crystal & symmetry & system & theory & remark & result \\
\hline
tetragonal Co$_2$B & No. 140 & (101) face, 6.4 Å slab & WC & doubtful: it includes the strain energy of another functional's geometry & γ$_{surf}$ 3.08 J/m^2 \\
GaAl3O6 & R3 & Sn substituting for Ga, 1 in 4 & AM05 & doubtful: it includes the strain energy of another functional's geometry & substitutional energy 3.33 eV \\
tetragonal TiNi$_4$As$_2$ & No. 136 & - & PBEsol & - & computed bandgap energy 0.00 eV \\
tetragonal SrTiO$_3$ & No. 140 & neutral vacancy on the Sr sublattice, 40-site supercell & PBEsol & - & mean radial shift ⟨Δr⟩ of the defect's first neighbours (negative if inward) 0.076 Å; greatest distance moved by any host atom 0.245 Å \\